Computed values

When Ag(110) on top of ZnSnAs2(100), lattice match 3 is calculated with r2SCAN+rVV10, the shortest distance across is 2.59 Å and the interface dipole is 0.193 eV.

When the ZnSiAs2(100)/MgAl2O4(100) interface is calculated with r2SCAN+rVV10 with HSE06 band edges, the valence offset (film less substrate) is 4.21 eV and the conduction offset (film less substrate) is -1.37 eV.